Within PBEsol (partly with r2SCAN force constants) + T-matrix and Boltzmann transport, Zr on C's site in 4H-SiC in P63mc (4H polytype, quasi-cubic (k) C site, charge +2, Zr relaxed off the site, no free-carrier scattering, averaged over directions) (remark: the same calculation in r2SCAN missed its lab check on dopants that give free carriers; the defect's scattering is probably a little low; from a small supercell, whose images affect the defect strongly) is found to have a lattice contribution to the thermal conductivity at 300 K with 1 × 10¹⁷ defects per cm³ of 421 W/m-K, a lattice component of the thermal conductivity at 300 K with 1 × 10¹⁸ defects per cm³ of 392 W/m-K, a phonon thermal conductivity at 300 K and a defect density of 1 × 10¹⁹ cm⁻³ of 266 W/m-K and a lattice thermal conductivity at 300 K for a defect concentration of 1 × 10²⁰ cm⁻³ of 109 W/m-K.